Computed values

Task: estimate the HSE06 result for a Si dangling bond (backed by one Ge, one O and one Si) near the interface of HfO2/SiO2 on Si0.5Ge0.5(001) strained to Si (0.4 Å into the Si0.5Ge0.5 from interface 4, the lower (001) face of Si0.5Ge0.5 against SiO2, total charge +1, reaction: Si-H → bare Si + H in a nearby bond) (remark: one path at one site in one model; this method missed its lab check).
Answer: energy of the transition state relative to the neutral passivated site alone and a hole at the valence edge of Si0.5Ge0.5 3.00 eV and energy of the final state relative to the neutral passivated site alone and a hole at the valence edge of Si0.5Ge0.5 2.12 eV